DFT results

crystal & system & functional & result \\
\hline
an isolated pair of neutral Li and V atoms & lowest electronic state found, spin-unrestricted & scalar-relativistic r2SCAN & expectation value of S² (1.3 Å apart) 12; expectation value of S² (1.4 Å apart) 12; expectation value of S² (1.5 Å apart) 12; expectation value of S² (1.6 Å apart) 12; expectation value of S² (1.8 Å apart) 6.07; expectation value of S² (2 Å apart) 6.07 \\
an isolated pair of neutral I and Ba atoms & lowest electronic state found, spin-unrestricted & scalar-relativistic r2SCAN & expectation value of S² (0.8 Å apart) 3.78; expectation value of S² (0.9 Å apart) 4.37; expectation value of S² (1 Å apart) 3.76; expectation value of S² (1.1 Å apart) 3.76; expectation value of S² (1.2 Å apart) 0.75; expectation value of S² (1.3 Å apart) 3.76 \\
two-atom system of uncharged F and Al in free space & lowest electronic state found, unrestricted calculation & scalar-relativistic r2SCAN & expectation value of S² (0.8 Å apart) 0.00; expectation value of S² (0.9 Å apart) 0.00; expectation value of S² (1 Å apart) 0.00; expectation value of S² (1.1 Å apart) 0.00; expectation value of S² (1.2 Å apart) 0.00; expectation value of S² (1.3 Å apart) 0.00 \\
two-atom system of uncharged He and Y in free space & lowest electronic state found, unrestricted calculation & scalar-relativistic r2SCAN & expectation value of S² (1.3 Å apart) 1.08; expectation value of S² (1.4 Å apart) 1.13; expectation value of S² (1.5 Å apart) 1.16; expectation value of S² (1.6 Å apart) 1.19; expectation value of S² (1.8 Å apart) 1.24; expectation value of S² (2 Å apart) 1.25 \\
two-atom system of uncharged Be and W in free space & lowest electronic state found, unrestricted calculation & scalar-relativistic r2SCAN & expectation value of S² (0.15 Å apart) 2.00; expectation value of S² (0.2 Å apart) 2.00; expectation value of S² (0.25 Å apart) 1.00; expectation value of S² (0.3 Å apart) 1.00; expectation value of S² (0.35 Å apart) 1.00; expectation value of S² (0.4 Å apart) 2.01 \\
an isolated pair of neutral Fe and Os atoms & lowest electronic state found, spin-unrestricted & scalar-relativistic r2SCAN & expectation value of S² (0.7 Å apart) 6.03; expectation value of S² (0.8 Å apart) 6.03; expectation value of S² (0.9 Å apart) 6.05; expectation value of S² (1 Å apart) 6.07; expectation value of S² (1.1 Å apart) 2.01; expectation value of S² (1.2 Å apart) 2.01 \\
two-atom system of uncharged Cl and Cd in free space & lowest electronic state found, unrestricted calculation & scalar-relativistic r2SCAN & expectation value of S² (0.25 Å apart) 0.75; expectation value of S² (0.3 Å apart) 0.76; expectation value of S² (0.35 Å apart) 0.76; expectation value of S² (0.4 Å apart) 0.75; expectation value of S² (0.5 Å apart) 0.76; expectation value of S² (0.6 Å apart) 0.75 \\
two-atom system of uncharged S and Y in free space & lowest electronic state found, unrestricted calculation & scalar-relativistic r2SCAN & expectation value of S² (0.5 Å apart) 0.75; expectation value of S² (0.6 Å apart) 0.75; expectation value of S² (0.7 Å apart) 0.75; expectation value of S² (0.8 Å apart) 0.75; expectation value of S² (0.9 Å apart) 0.75; expectation value of S² (1 Å apart) 3.75 \\
an isolated pair of neutral He and Mg atoms & lowest electronic state found, spin-unrestricted & scalar-relativistic r2SCAN & expectation value of S² (3.25 Å apart) 0.00 \\
two-atom system of uncharged O and In in free space & lowest electronic state found, unrestricted calculation & scalar-relativistic r2SCAN & expectation value of S² (1.8 Å apart) 0.76 \\
an isolated pair of neutral Sn and La atoms & lowest electronic state found, spin-unrestricted & scalar-relativistic r2SCAN & expectation value of S² (2.4 Å apart) 0.77; expectation value of S² (2.6 Å apart) 0.79 \\
an isolated pair of neutral B and La atoms & lowest electronic state found, spin-unrestricted & scalar-relativistic r2SCAN & expectation value of S² (0.15 Å apart) 2.00; expectation value of S² (0.2 Å apart) 0.68; expectation value of S² (0.25 Å apart) 0.00; expectation value of S² (0.3 Å apart) 0.00; expectation value of S² (0.35 Å apart) 0.00; expectation value of S² (0.4 Å apart) 0.00 \\
an isolated pair of neutral K and Hg atoms & lowest electronic state found, spin-unrestricted & scalar-relativistic r2SCAN & expectation value of S² (0.3 Å apart) 0.75; expectation value of S² (0.35 Å apart) 0.75; expectation value of S² (0.4 Å apart) 0.75; expectation value of S² (0.45 Å apart) 0.76; expectation value of S² (0.5 Å apart) 3.76; expectation value of S² (0.6 Å apart) 3.75 \\
two-atom system of uncharged V and Se in free space & lowest electronic state found, unrestricted calculation & scalar-relativistic r2SCAN & expectation value of S² (0.25 Å apart) 0.75; expectation value of S² (0.3 Å apart) 0.76; expectation value of S² (0.35 Å apart) 0.76; expectation value of S² (0.4 Å apart) 0.76; expectation value of S² (0.45 Å apart) 0.75; expectation value of S² (0.5 Å apart) 0.75 \\
two-atom system of uncharged S and Re in free space & lowest electronic state found, unrestricted calculation & scalar-relativistic r2SCAN & expectation value of S² (0.25 Å apart) 0.76; expectation value of S² (0.3 Å apart) 3.76; expectation value of S² (0.35 Å apart) 3.75; expectation value of S² (0.4 Å apart) 0.76; expectation value of S² (0.45 Å apart) 0.76; expectation value of S² (0.5 Å apart) 0.76 \\
two-atom system of uncharged Ru and Ag in free space & lowest electronic state found, unrestricted calculation & scalar-relativistic r2SCAN & expectation value of S² (0.8 Å apart) 3.76; expectation value of S² (0.9 Å apart) 3.76; expectation value of S² (1 Å apart) 3.76; expectation value of S² (1.1 Å apart) 3.76; expectation value of S² (1.2 Å apart) 3.76; expectation value of S² (1.3 Å apart) 3.76 \\
two-atom system of uncharged V and Sb in free space & lowest electronic state found, unrestricted calculation & scalar-relativistic r2SCAN & expectation value of S² (0.25 Å apart) 2.00; expectation value of S² (0.3 Å apart) 2.38; expectation value of S² (0.35 Å apart) 0.00; expectation value of S² (0.4 Å apart) 0.35; expectation value of S² (0.45 Å apart) 2.02; expectation value of S² (0.5 Å apart) 0.00 \\
two-atom system of uncharged Ge and Os in free space & lowest electronic state found, unrestricted calculation & scalar-relativistic r2SCAN & expectation value of S² (0.8 Å apart) 0.00; expectation value of S² (0.9 Å apart) 0.00; expectation value of S² (1 Å apart) 0.00; expectation value of S² (1.1 Å apart) 0.00; expectation value of S² (1.2 Å apart) 0.00; expectation value of S² (1.3 Å apart) 0.49 \\
an isolated pair of neutral Ar and Cr atoms & lowest electronic state found, spin-unrestricted & scalar-relativistic r2SCAN & expectation value of S² (3 Å apart) 12 \\
two-atom system of uncharged O and Ge in free space & lowest electronic state found, unrestricted calculation & scalar-relativistic r2SCAN & expectation value of S² (0.15 Å apart) 2.00; expectation value of S² (0.2 Å apart) 2.00; expectation value of S² (0.25 Å apart) 2.00; expectation value of S² (0.3 Å apart) 0.00; expectation value of S² (0.35 Å apart) 0.00; expectation value of S² (0.4 Å apart) 0.00 \\
two-atom system of uncharged Ne and Te in free space & lowest electronic state found, unrestricted calculation & scalar-relativistic r2SCAN & expectation value of S² (1.8 Å apart) 0.00; expectation value of S² (2 Å apart) 0.00; expectation value of S² (2.2 Å apart) 2.01; expectation value of S² (2.4 Å apart) 2.01; expectation value of S² (2.6 Å apart) 2.01; expectation value of S² (2.8 Å apart) 2.01 \\
two-atom system of uncharged H and Co in free space & lowest electronic state found, unrestricted calculation & scalar-relativistic r2SCAN & expectation value of S² (0.25 Å apart) 2.00; expectation value of S² (0.3 Å apart) 2.00; expectation value of S² (0.35 Å apart) 2.00; expectation value of S² (0.4 Å apart) 2.01; expectation value of S² (0.45 Å apart) 2.01; expectation value of S² (0.5 Å apart) 2.01 \\
homonuclear pair of neutral tin atoms in isolation & lowest electronic state found, unrestricted calculation & scalar-relativistic r2SCAN & expectation value of S² (2.4 Å apart) 2.01 \\
two-atom system of uncharged As and Xe in free space & lowest electronic state found, unrestricted calculation & scalar-relativistic r2SCAN & expectation value of S² (3.5 Å apart) 3.75; expectation value of S² (3.75 Å apart) 3.75 \\
two-atom system of uncharged Ca and Mn in free space & lowest electronic state found, unrestricted calculation & scalar-relativistic r2SCAN & expectation value of S² (1.1 Å apart) 0.75; expectation value of S² (1.2 Å apart) 0.75; expectation value of S² (1.3 Å apart) 0.76; expectation value of S² (1.4 Å apart) 0.76; expectation value of S² (1.5 Å apart) 3.81; expectation value of S² (1.6 Å apart) 3.86 \\
two-atom system of uncharged B and W in free space & lowest electronic state found, unrestricted calculation & scalar-relativistic r2SCAN & expectation value of S² (0.45 Å apart) 0.75; expectation value of S² (0.5 Å apart) 0.75; expectation value of S² (0.6 Å apart) 0.75; expectation value of S² (0.7 Å apart) 0.75; expectation value of S² (0.8 Å apart) 3.76; expectation value of S² (0.9 Å apart) 3.77 \\
an isolated pair of neutral Ru and Ir atoms & lowest electronic state found, spin-unrestricted & scalar-relativistic r2SCAN & expectation value of S² (0.4 Å apart) 3.82; expectation value of S² (0.45 Å apart) 3.76; expectation value of S² (0.5 Å apart) 3.76; expectation value of S² (0.6 Å apart) 8.75; expectation value of S² (0.7 Å apart) 8.75; expectation value of S² (0.8 Å apart) 8.76 \\
an isolated pair of neutral C and O atoms & lowest electronic state found, spin-unrestricted & scalar-relativistic r2SCAN & expectation value of S² (0.6 Å apart) 0.00; expectation value of S² (0.7 Å apart) 0.00; expectation value of S² (0.8 Å apart) 0.00; expectation value of S² (0.9 Å apart) 0.00; expectation value of S² (1 Å apart) 0.00 \\
two-atom system of uncharged In and Xe in free space & lowest electronic state found, unrestricted calculation & scalar-relativistic r2SCAN & expectation value of S² (0.35 Å apart) 0.75; expectation value of S² (0.4 Å apart) 0.75; expectation value of S² (0.45 Å apart) 0.75; expectation value of S² (0.5 Å apart) 0.76; expectation value of S² (0.6 Å apart) 1.91; expectation value of S² (0.7 Å apart) 8.75 \\
two-atom system of uncharged Na and Zn in free space & lowest electronic state found, unrestricted calculation & scalar-relativistic r2SCAN & expectation value of S² (1.6 Å apart) 0.76; expectation value of S² (1.8 Å apart) 0.76; expectation value of S² (2 Å apart) 0.76; expectation value of S² (2.2 Å apart) 0.76; expectation value of S² (2.4 Å apart) 0.76; expectation value of S² (2.6 Å apart) 0.76 \\
two-atom system of uncharged In and Ir in free space & lowest electronic state found, unrestricted calculation & scalar-relativistic r2SCAN & expectation value of S² (0.4 Å apart) 2.01; expectation value of S² (0.45 Å apart) 1.12; expectation value of S² (0.5 Å apart) 3.01; expectation value of S² (0.6 Å apart) 0.00; expectation value of S² (0.7 Å apart) 0.00; expectation value of S² (0.8 Å apart) 0.00 \\
an isolated pair of neutral Be and Ba atoms & lowest electronic state found, spin-unrestricted & scalar-relativistic r2SCAN & expectation value of S² (2.6 Å apart) 2.08 \\